formula, space group, case, theory, remark, work function [eV]
SnCoRhTi, F-43m, "(1 1 0) facet, 4.4 Å film", LDA, not the ground state, 4.13
CuNiMg2, Fm-3m, "(1 1 0) facet, 4.3 Å film", optPBE-vdW, -, 3.65
V8Mo, I4/mmm, "(100) surface, 4.5 Å film", HSE06, -, 3.77
AlCu11, P-62m, "(10-10) facet, 3.8 Å film", r2SCAN, doubtful, 4.42
CoScGe, P-62m, "(10-10) facet, 11.0 Å film", r2SCAN, -, 3.62
Pt7Ti, I4/mmm, "(1 0 0) facet, 5.8 Å film", PBEsol, -, 5.43
AuPd4Nb5, P4/mmm, "(1 1 0) facet, 7.9 Å film", r2SCAN+D3(BJ), -, 4.24
ZnPtRhTi, I-4m2, "(1 0 0) facet, 6.0 Å film", vdW-DF2, -, 4.84
AlMo, Fd-3m, "(0 0 1) facet, 7.7 Å film", PBEsol, -, 4.18
NbPt2, -, "(110) film, about 10 Å thick, with Ti for the outermost Nb", PBEsol, -, 4.80
InPdPtLa, R3m, "(11-20) facet, 4.6 Å film", rev-vdW-DF2, -, 4.00
AgTi3S6, R-3, "(11-20) facet, 11.7 Å film", HSE06, -, 5.41
CuNb2Si2, Immm, "(1 0 0) facet, 12.8 Å film", BEEF-vdW, -, 4.52
Sr3NBi, P63/mmc, "(11-20) surface, 10.9 Å film", HSE06, -, 2.36
Ni2Pt5Co2Fe, P2/m, "(1 1 0) facet, 9.2 Å film", r2SCAN, -, 4.82
Pd2CaSb, Pnma, "(1 0 0) facet, 11.3 Å film", HSE06, -, 4.29
AlNi8, I4/mmm, "(0 0 1) facet, 3.5 Å film", PBEsol+SOC, -, 5.02
HfGe, Fm-3m, "(0 0 1) facet, 16.1 Å film", WC, -, 4.42
NiMn3, I4/mmm, "(1 0 0) facet, 7.0 Å film", r2SCAN, doubtful, 4.23
NiLa5Te2, Pbam, "(1 0 0) facet, 4.0 Å film", r2SCAN, -, 2.71
AlPt2Y, R-3m, "(11-20) facet, 8.7 Å film", PBEsol, -, 4.32
AlB2-type YB2, -, "(10-11) facet, 11.4 Å film", r2SCAN, -, 3.19
Zn2CuBa, R-3m, "(11-20) facet, 8.5 Å film", r2SCAN, -, 2.78
GaGe2Sb, I-42d, "(1 1 0) facet, 6.3 Å film", r2SCAN+SOC, doubtful, 4.73